Q: What does r2SCAN give for NaNbO2 [P63/mmc]?
A: The density ρ is 5.64 g/cc, the decomposition energy (negative if stable) is -88 meV/atom and the cohesive energy Ec is 5.76 eV/atom.

Task: estimate the r2SCAN result for TaCoP [Pnma, #62].
Answer: density ρ 11.97 g/cc, cohesive energy Ec 6.16 eV/atom and density of states at the Fermi level 0.43 per eV per atom

Q: What does r2SCAN give for SrCeF6 [Fm-3m, #225]?
A: The density ρ is 2.95 g/cc and the cohesive energy Ec is 5.41 eV/atom.

Task: estimate the r2SCAN result for Ga2SnTe3 [R3m, #160].
Answer: density ρ 5.16 g/cc, decomposition energy (negative if stable) 30 meV/atom and cohesive energy Ec 2.98 eV/atom

Q: What does r2SCAN give for LaMg2Cu [Cmcm, #63]?
A: The density ρ is 4.45 g/cc, the decomposition energy (negative if stable) is -7 meV/atom, the cohesive energy Ec is 2.98 eV/atom and the density of states at the Fermi level is 0.52 per eV per atom.

Task: estimate the r2SCAN result for Na4SnS4 [P-421c, #114].
Answer: density ρ 2.64 g/cc, decomposition energy (negative if stable) -32 meV/atom and cohesive energy Ec 3.30 eV/atom
Experimentally, it has a density of 2.637 g/cm³ (tetragonal, calculated from X-ray cell).

Task: estimate the r2SCAN result for KBiS2 [R-3m].
Answer: density ρ 4.75 g/cc, decomposition energy (negative if stable) -68 meV/atom and cohesive energy Ec 3.19 eV/atom

Task: estimate the PBE result for RbSrVO4 [Cmcm, #63].
Answer: density ρ 3.86 g/cc, decomposition energy (negative if stable) -20 meV/atom and cohesive energy Ec 5.50 eV/atom

Task: estimate the HSE06 result for PbHoF5 [C2/c, #15].
Answer: density ρ 7.86 g/cc and decomposition energy (negative if stable) 11 meV/atom

Task: estimate the r²SCAN+rVV10 result for Bi2HgSe4 [C2/m, #12].
Answer: density ρ 7.28 g/cc and cohesive energy Ec 2.73 eV/atom

Q: What does r²SCAN+rVV10 give for FeSe [I-4m2, #119]?
A: The density ρ is 5.09 g/cc and the cohesive energy Ec is 4.07 eV/atom.
In the lab, FeSe (P4/nmm) shows a density of 6.7 g/cm³ (300 K) and a cohesive energy of 707 kJ/mol (heats of formation).

Task: estimate the PBE result for EuCr2B6 [Immm, #71].
Answer: density ρ 6.36 g/cc, decomposition energy (negative if stable) -9 meV/atom, cohesive energy Ec 5.81 eV/atom and density of states at the Fermi level 0.56 per eV per atom

Task: estimate the r²SCAN+D3 result for LuAl3C3 [P63/mmc].
Answer: density ρ 5.79 g/cc and decomposition energy (negative if stable) -154 meV/atom

Task: estimate the r2SCAN result for Rb3La2Ta3O12 [R-3m].
Answer: density ρ 7.26 g/cc, decomposition energy (negative if stable) 86 meV/atom and cohesive energy Ec 6.41 eV/atom

Task: estimate the r²SCAN+rVV10 result for RbBiZrS4 [Pnma, #62].
Answer: density ρ 4.74 g/cc, decomposition energy (negative if stable) 8 meV/atom and cohesive energy Ec 4.41 eV/atom

Q: What does r2SCAN give for NaAuAs [P63/mmc, #194]?
A: The density ρ is 7.14 g/cc, the cohesive energy Ec is 2.81 eV/atom and the density of states at the Fermi level is 0.57 per eV per atom.